Calculated properties

According to HSE06, NiCsAsF<sub>6</sub> (C2) has a largest unsigned sphere-projected magnetic moment among nickel sites of 1.74 μB.